Compound	Case	Theory	Remark	Segregation energy from the same defect in bulk RuAl (negative if bound) [eV]
diffusion of the pair of substitutional S and a vacancy on Ru sites along the coincidence interface of RuAl(110) with Ti(0001)	CSL-type match of 10:18 surface cells, in-plane rotation 5.3°, Ti strain -2.2% and -4.2%	RPBE	the same calculation in r2SCAN missed its lab check; an idealized interface; metastable, as the host can rebuild around the defect; the defect's lowest form includes an antisite, and might come apart	-1.13
diffusion of the interstitial B along the Σ9 (221)[1-10] symmetric tilt grain boundary in CsCl-type RuAl	-	DFT-r2SCAN	not checked against measurements; some host atoms leave their sites in the lowest form	-1.78